At the r2SCAN level, N_O near the a-Al2O3/a-InGa3Zn2O8 interface (z = 2.5 Å into amorphous InGa3Zn2O8, with z = 0 at interface 1) (remark: one site in one model; a metastable level in HSE06; the glass itself may hold the carrier; includes a wider rearrangement of the stack; an unsure charge correction; the same calculation in HSE06 missed its lab check) shows a transition level above valence band of amorphous InGa3Zn2O8 (+4/+3) of 1.14 eV, a transition level above valence band of amorphous InGa3Zn2O8 (+3/+2) of 1.11 eV and a transition level above valence band of amorphous InGa3Zn2O8 (+2/+1) of 1.59 eV. At the TASK level, Zn_Hf near the a-HfO2/a-InGa3Zn2O8 interface (6-coordinated site (all O) in amorphous HfO2, 2.5 Å away from interface 2) (remark: one site in one model; the glass itself may hold the carrier; includes a wider rearrangement of the stack; involves a charge at which the stack's own anions bond to each other; the same calculation in HSE06 missed its lab check) shows a transition level above valence band of amorphous InGa3Zn2O8 (+3/+2) of 0.16 eV.